{"formula": "SrLaCuTe2S", "sg": "Cmcm", "xc": "r²SCAN+rVV10", "heat of formation [eV atom⁻¹]": -1.61}
{"formula": "Y3Pt12Sn", "sg": "P4/mmm", "xc": "DFT-r2SCAN", "remark": "metallic, and in good metals electrons carry most of the heat", "ratio of bulk modulus to shear modulus": 2.71, "longitudinal speed of sound [km s⁻¹]": 4.16, "transverse wave speed c_T [km s⁻¹]": 2.07, "average speed of sound [km s⁻¹]": 2.32, "Debye temperature [K]": 269, "minimum lattice thermal conductivity κ_min [W/m-K]": 0.70}
{"formula": "NaAcRuH6", "sg": "P3m1", "xc": "r²SCAN + SOC", "valence-band spin splitting Δ_v [meV]": 14, "spin-splitting energy ΔE (CB) [meV]": 42}
{"formula": "Hf4GaC2As", "sg": "P-6m2", "xc": "DFT-r2SCAN", "unscreened plasma frequency [eV]": 4.34, "Fermi velocity v_F (rms) [×10⁵ m/s]": 5.49, "product of electrical resistivity ρ and carrier mean free path λ [×10⁻¹⁶ Ω m²]": 15.0, "ħω_p,min [eV]": 2.25, "max. plasma freq. [eV]": 5.07, "ρ × λ (best axis) [×10⁻¹⁶ Ω m²]": 11.0}
{"formula": "Ti3Fe8Al", "sg": "P3m1", "xc": "DFT-r2SCAN", "calculated band gap [eV]": 0.00}
{"formula": "Na2MgSn2S6", "sg": "C2/m", "xc": "DFT-r2SCAN", "first-neighbor distance r(Sn–S) [Å]": 2.55, "first-neighbor distance r(Mg–S) [Å]": 2.60, "first-neighbor distance r(Na–S) [Å]": 2.86}
{"formula": "RbTe2O6", "sg": "Fd-3m", "xc": "DFT-r2SCAN", "σ_abs/V for a small spherical nanoparticle in water at λ = 400–700 nm [μm²/μm³]": 7.0, "σ_abs/V for a small spherical nanoparticle in water at λ = 700–1350 nm [μm²/μm³]": 31}
{"formula": "MgIr2Al3", "sg": "Cmmm", "xc": "DFT-r2SCAN", "mean Bader effective charge Q_B of Mg [e]": 1.53, "mean Bader effective charge Q_B of Ir [e]": -3.69, "mean Bader effective charge Q_B of Al [e]": 1.95}
{"formula": "YTi3Bi4", "sg": "Fmmm", "xc": "DFT-r2SCAN", "CIELAB lightness L*": 77, "CIELAB red-green coordinate a*": 2, "b* value": 4, "CIE 1976 a,b chroma": 4}
{"formula": "K5WO6", "sg": "C2/m", "xc": "DFT-r2SCAN", "calculated band gap with SOC [eV]": 0.00}
{"formula": "MnAl2WO8", "sg": "Cmmm", "xc": "r²SCAN+U", "energy separation to the next valence band of the same spin [eV]": 0.35}
{"formula": "VWTe4", "sg": "Cm", "xc": "r²SCAN+rVV10", "11 component of the elastic stiffness tensor in Voigt notation [GPa]": 50.9, "12 component of the elastic stiffness tensor in Voigt notation [GPa]": 23.9, "13 component of the elastic stiffness tensor in Voigt notation [GPa]": 28.3, "22 component of the elastic stiffness tensor in Voigt notation [GPa]": 128, "23 component of the elastic stiffness tensor in Voigt notation [GPa]": 31.1, "33 component of the elastic stiffness tensor in Voigt notation [GPa]": 123}
{"formula": "Ca2Ag9Zn3", "sg": "C222", "xc": "DFT-r2SCAN", "hyperbolic bandwidth [eV]": 0.00, "average interband ε₂ between 800 and 2500 nm": 49}
{"formula": "Ba2GeS4", "sg": "Ama2", "xc": "r²SCAN+rVV10", "density-of-states mass of conduction electrons [m₀]": 0.64, "conduction-band effective DOS at 300 K [per cm³]": 1.3e+19, "energy separation between the two lowest conduction bands [eV]": 0.34, "effective mass of holes [m₀]": 1.6, "effective hole mass for density of states calculations [m₀]": 1.6, "effective density of states in the valence band at 300 K [per cm³]": 5.3e+19}
{"formula": "VAlB4", "sg": "Immm", "xc": "DFT-r2SCAN", "V 3d partial density of states at the Fermi level per eV per V atom": 0.87, "Al 3p partial density of states at the Fermi level per eV per Al atom": 0.024, "B 2p partial density of states at the Fermi level per eV per B atom": 0.079}
{"formula": "BiAsO3", "sg": "P2_1/c", "xc": "r²SCAN shifted to the HSE06 gap + SOC", "long-wavelength refractive index": 2.27, "ε_∞": 5.16, "refractive index n (λ = 589 nm)": 2.37, "long-wavelength birefringence": 0.054, "double refraction for 589 nm light": 0.077, "V-number": 17}
{"formula": "Ag5Zn2Al", "sg": "Pbam", "xc": "DFT-r2SCAN", "volume per atom [Å³/atom]": 16.1}
{"formula": "Rb3NpPu3S8", "sg": "R-3m", "xc": "r²SCAN+rVV10 shifted to the HSE06 gap", "long-wavelength refractive index": 2.24, "ε_∞": 5.00, "refractive index n (λ = 589 nm)": 2.66, "long-wavelength birefringence": 0.345, "double refraction for 589 nm light": 0.836, "photon energy hν at the 1 per micron onset of direct absorption [eV]": 2.07}
{"formula": "MgCu3Zn3", "sg": "P6_3/m", "xc": "DFT-r2SCAN", "CIELAB lightness L*": 81, "CIELAB red-green coordinate a*": 20, "b* value": 5, "CIE 1976 a,b chroma": 21}
{"formula": "Ca2ZnSi2", "sg": "C2/m", "xc": "DFT-r2SCAN", "per-atom electron population of the occupied Zn(3d) states": 9.9, "occupied Zn 3d band centre relative to E_F [eV]": -7.88, "per-atom electron population of the occupied Si(3p) states": 3.9, "occupied Si 3p band centre relative to E_F [eV]": -2.62}
{"formula": "VMn2CoIr2Ga2", "sg": "P-4m2", "xc": "DFT-r2SCAN", "CIELAB lightness L*": 75, "CIELAB red-green coordinate a*": 1, "b* value": -4, "CIE 1976 a,b chroma": 4}
{"formula": "AmMoO4", "sg": "C2/c", "xc": "DFT-HSE06", "maximum magnitude of the atomic-sphere moment μ(Am) [μ_B]": 5.48, "maximum magnitude of the atomic-sphere moment μ(Mo) [μ_B]": 0.50}
{"formula": "LaRhIrP2", "sg": "P4/nmm", "xc": "DFT-r2SCAN", "position of the reflectivity dip [nm]": 440, "reflectance at the dip [%]": 38}
{"formula": "Ca2RhB10", "sg": "Pbam", "xc": "DFT-r2SCAN", "per-atom electron population of the occupied Rh(4d) states": 8.1, "occupied Rh 4d band centre relative to E_F [eV]": -2.68, "per-atom electron population of the occupied B(2p) states": 2.6, "occupied B 2p band centre relative to E_F [eV]": -4.13}